H/Si(001)-(2×1) (fully covered apart from the reacting sites), band of the Ge-H stretch of GeH2 bonded to two Si (the higher in wavenumber of 2 such; one mode per cell) at the reacting site before the step Cl* + H* → HCl(g) (with one atom from each of two neighbouring top atoms that aren't dimerised (SiH-Cl and GeH-H); each site atom also has an outer H), simulation cell of 2.4 nm² by DFT-PBEsol (remark: not checked against measurements) -> out-of-plane IR intensity per cell 2.8 km/mol
(101) surface of α-cristobalite SiO2 with 4.9 Q³ silanols/nm², band of the rock of CH3 bonded to N (the 2nd highest in wavenumber of 3 such; 2 modes per cell) at the reacting site before the step O-Hf(C5H5)(NMe2)2* → O-HfH(C5H5)(NMe2)* + MeN=CH2 (earlier: HfCp(NMe2)3 binds at O-H and loses NMe2 as HNMe2), simulation cell of 1.6 nm² by DFT-PBEsol (remark: not checked against measurements) -> out-of-plane IR intensity per cell 82 km/mol